Computed values

compound & case & method & remark & highest occupied level of the slab's upper half (relative to vacuum) [eV] & lowest unoccupied level of the slab's upper half (relative to vacuum) [eV] \\
\hline
(0001) surface of hexagonal La2O3, initially bare, after adsorbing 11.6 HCl per square nanometre & surface unit cell of 1.20 nm² & HSE06//r²SCAN+rVV10 & a rebuilt layer, which a real surface needn't reach & -8.16 & -2.46 \\
initially bare Si(111), with adatoms and rest atoms (2×2), after adsorbing 10.4 H per nm² & 1.53 nm² cell & HSE06//r²SCAN+rVV10 & a rebuilt layer, which a real surface needn't reach; r2SCAN+rVV10 missed its lab check on level shifts & -5.15 & -3.46 \\
structurally rearranged amorphous SiO2 carrying free OH groups after adsorbing 0.7 HF molecules per square nanometer & surface unit cell of 1.45 nm² & r²SCAN+rVV10 & a rebuilt layer, which a real surface needn't reach; one patch of a glass that a learned potential made & -8.51 & -2.06 \\
Ge(100)-(2×1) with one OH and one H on each dimer, all OH on the same side of the dimer row, after replacing 1.6 OH per nm² by Cl & surface unit cell of 1.28 nm² & r²SCAN+rVV10 & this method missed its lab check on level shifts & -5.63 & -4.25 \\
adsorbate-free Cu2O(111) & surface unit cell of 1.24 nm² & HSE06//r²SCAN+rVV10 & - & -5.82 & -3.77 \\
pristine p(2×2)-reconstructed Si0.5Ge0.5(100) slab with tilted dimers after Cl adsorption at 1.6 per nm² & surface unit cell of 1.23 nm² & r²SCAN+rVV10 & one random arrangement of the alloy; this method missed its lab check on level shifts & -5.54 & -4.93 \\
HCl-exposed hydroxylated m-ZrO2(001) (starting surface 7.5 bridging OH/nm², HCl uptake 7.5 per nm²) & surface unit cell of 1.07 nm² & HSE06//r²SCAN+rVV10 & a rebuilt layer, which a real surface needn't reach & -8.12 & -3.62 \\
initially clean amorphous Al2O3 after adsorption of 9.9 HBr/nm² & surface unit cell of 1.11 nm² & r²SCAN+rVV10 & a rebuilt layer, which a real surface needn't reach; one patch of a glass that a learned potential made & -7.63 & -3.44 \\